DFT results

- MgPtAs in F$\bar{4}$3m: N12 electronic DOS in a window of about ±0.2 eV centered on the Fermi energy 0.421 states/eV per atom, mean Fermi velocity ⟨v$_F$⟩ 7.149 10⁵ m/s, direction-averaged Drude plasma frequency 5.899 eV, orientation-averaged ρλ product 11.07 10⁻¹⁶ Ω m²
- Ca$_3$AlO in Pm$\bar{3}$m, under uniaxial strain of -1% in the [110] direction: MACE-MPA-0 (machine-learned potential) energy difference ΔE with respect to the unstrained lattice 0.558 meV per atom, σ (uniaxial, tension positive) -0.777 GPa
- Ni4Au in R-3m, at 8 GPa: EAM (force field) (remark: without LO-TO splitting) highest phonon wavenumber at q = 0 (without LO–TO splitting) 317 cm^-1
- Cu2ZnGeTe4 in I-4, +2% uniaxial strain along [100]: HSE06 calculated energy gap 0.51 eV